Computed values

We ran PBE0-D3(BJ)/SMD//B3LYP-D4 on the oxidative attack of aqueous HO2⁻ on the Ge–Si bond of the GeHF2–SiH3 cluster model of SiGe (1 M etchant, +3 explicit H2O, multi-step oxidation) (remark: this method missed its lab check; the change with temperature is unreliable; ωB97M-V's barriers for Ge and SiGe are far above those from measured etch rates) and found that its log10(k_Eyring/s⁻¹) per bond at 80 °C with 1 mol/L etchant is 4.6.

When an O atom (bonded to 3 In and 1 Ga; 2.35 Å from the defect) at an O vacancy (charge +2; the missing O was bonded to 2 In, 1 Ga and 1 Zn; nearest metals Zn at 2.1 Å, In at 2.4 Å, Ga at 2.5 Å, In at 2.7 Å and Zn at 3.3 Å) in amorphous In-Ga-Zn-O (In:Ga:Zn = 3:1:1) is calculated with DFT (r2SCAN) (remark: not checked against measurements; a learned potential made the glass; includes a lasting rearrangement of the glass; without the cell's charged background, about 0.2 eV higher per unit of positive charge; with the core hole its sign may differ), the initial-state ΔBE(O 1s) vs. the O mean in the defect-free film is 0.52 eV and the initial-state O 1s core-level binding energy shift relative to the same atom in the defect-free structure is 0.36 eV.